DFT results

DFT (PBEsol) predicts that a Sn_Ga center (site 2 of 3) in Cu1 Ga4 La2 Rh3 (P4̄m2) (site fraction 1/16) has a density of states within about 0.4 eV of the Fermi level of 0.693 states/eV per atom.
DFT (r2SCAN) gives an Al_In center in Ag4 Bi1 In1 (F4̄3m) (site fraction 1/4) a lattice constant a of 7.942 Å, a mean distance from the doped site to its 16 nearest neighbours of 3.276 Å and a change in volume per atom of -0.504 %.
DFT (r2SCAN) predicts that a Ta_Nb center in Nb2 Rh1 V3 (P6₃/mmc) (site fraction 1/12) has a lattice constant a of 5.008 Å, a lattice constant c of 8.349 Å, a mean distance from the doped site to its 16 nearest neighbours of 2.983 Å and a change in volume per atom of -0.094 %.
DFT (PBEsol) predicts that a Si_Al center in Al1 Ca2 O4 (I4/mmm) (site fraction 1/5) has a density of states within about 0.4 eV of the Fermi level of 0.659 states/eV per atom.
DFT (r2SCAN) predicts that an atomically thin sheet of Br1 H1 Hf1 S1 (remark: doubtful) has an electron affinity of 4.1 eV.
DFT (PBEsol) gives a Mo_Ti center (next to 3 Ni and 11 Ti) in Ni2 Ti13 (P1̄) (3.85% Mo-doped) a density of states within about 0.4 eV of the Fermi level of 1.323 states/eV per atom.
DFT (r2SCAN) gives Ge substituting for N (site 5 of 6) in BaN6 (P21/m) (1 in 48) (remark: doubtful: this method may have relaxed the cell to another structure than the given one) a substitution energy of 3.9 eV.
DFT (PBEsol) gives the (110) facet of Co2 Ni1 Y3 (P4/mmm) (7.0 Å thick film) a density of states within about 0.2 eV of the Fermi level of 1.004 states/eV per atom, a spin polarisation near the Fermi level of -36.17 % and a largest spin moment on one atom of 0.479 μB.
DFT (LDA) predicts that a Pd_Ag center (site 3 of 3) in Ag3 Al1 Cu3 (R3m) (site fraction 1/12) has a density of states within about 0.4 eV of the Fermi level of 0.284 states/eV per atom.
DFT (r2SCAN) gives a neutral Va_Ta center (site 1 of 3) in C8 Hf3 Nb1 Ta4 (P2/m) (calculated in a cell of 32 atoms) a density of states within about 0.4 eV of the Fermi level of 0.213 states/eV per atom.
mBEEF predicts that an Ir_Hg center in zinc blende HgSe (site fraction 1/16) (remark: doubtful: the moment doesn't fit the electron count, so bands are partly filled on this k-mesh) has a net spin moment of the cell of 1.989 μB and a largest spin moment on one atom of 0.989 μB.
LAK gives ZrSc3N4 (Pm-3m) a density of states within about 0.4 eV of the Fermi level of 0.148 states/eV per atom.
Stillinger-Weber (force field) gives Cd3 S1 Se1 Te2 Zn1 (Pm) a shear modulus (Hill average) of 25.55 GPa, a Young's modulus (Hill average) of 65.87 GPa, a highest zone-centre vibration of the computed cell of 389.9 cm⁻¹, an energy of mixing from Cd4SSeTe2 and Zn4SSeTe2 in the Amm2 structure of 11.69 meV/atom, a Poisson's ratio (Hill average) of 0.289 and a longitudinal speed of sound in a polycrystal of 3.923 km/s.
DFT (PBEsol) predicts that a (111)-oriented slab of Au1 Ga2 (~10 Å thick, outermost Ga replaced by Sb) has a density of states within about 0.2 eV of the Fermi level of 0.336 states/eV per atom.
HISS gives a Pb_Si center in Cu1 Si1 Y1 (P4/nmm) (site fraction 1/8) a density of states within about 0.4 eV of the Fermi level of 0.223 states/eV per atom.
DFT (PBEsol) gives Hf2 P1 Se1 (R3m) an energy of formation of -1.2 eV per atom.